Within rev-vdW-DF2, B2 ScAl (space group Pm3̄m, cubic) is found to have an energy of a Cmcm structure above this one of 0.047 eV/atom.